Simulation summary

1. substitutional Mo on the W site with an adjacent H adatom in freestanding single-layer 2H-WS<sub>2</sub>: r2SCAN+rVV10 + SOC (remark: such values missed their lab check) (0/−) defect level above the top of the valence band 1.62 eV, (0/−) defect level below the bottom of the conduction band 0.09 eV, CTL (0/-1) w.r.t. vacuum -4.10 eV
2. 4H-SiC [P63mc], As on Si's site next to interstitial H, in its lowest form at each charge: HSE06 (remark: the pair may not be bound; its two charges lie on unlike sites or axes; not checked against measurements) (2+/0) defect level above the top of the valence band 1.37 eV, pressure derivative of the (+2/0) level position above the valence-band maximum 1 meV/GPa, d[E<sub>C</sub> − ε(+2/0)]/dP 1 meV/GPa
3. Sb-substituted h-BN monolayer with an adjacent V_N, Sb on the B sublattice, free-standing: HSE06 (remark: such values missed their lab check) (+/0) defect level above the top of the valence band 1.61 eV, CTL (+1/0) w.r.t. vacuum -4.96 eV, (0/−) defect level above the top of the valence band 3.68 eV, CTL (0/-1) w.r.t. vacuum -2.89 eV
4. α-arsenic selenide, Cl in an interstitial position (Cl<sub>i</sub>): r2SCAN+rVV10 with HSE06 band edges (remark: a lower state may be missing) (+/−) defect level above the top of the valence band 0.77 eV, (+/−) defect level below the bottom of the conduction band 1.23 eV